Formula & Symmetry & Case & Theory & Result \\
\hline
B3GaMo3 & Imm2, no. 44 & - & SevenNet-0 (machine-learned potential) & elastic Debye temperature 382.6 K \\
MnTiV2 & Immm, no. 71 & - & HISS & density of states within about 0.4 eV of the Fermi level 0.719 states/eV per atom \\
Ba2NbSnO6 & Fm-3m & - & SevenNet-0 (machine-learned potential) & bulk modulus 70 GPa \\
Sc2RuPd & P4/mmm & (110) surface, 4.6 Å film & PBEsol & density of states within about 0.2 eV of the Fermi level 0.535 states/eV per atom \\
HgS4Zn3 & P3m1, no. 156 & (11-20) facet, 7.7 Å film & PBEsol & ionization potential 6.05 eV \\
HgB2C8N8 & P-3m1 & sheet, 2 layers & HSE06+D3 & mean distance to the nearest neighbour 1.257 Å; height between the outermost atoms 16.20 Å; mean spacing of the layers 6.125 Å \\
AlNbTiW & P4mm, no. 99 & (110) facet, 11.5 Å film & PBEsol & work function 4.72 eV \\
TaNb2VN4 & P-6m2 & - & PBEsol+DMFT & largest lasting moment of a d shell in the paramagnet 0.087 μB; largest instantaneous moment of a d shell 1.685 μB \\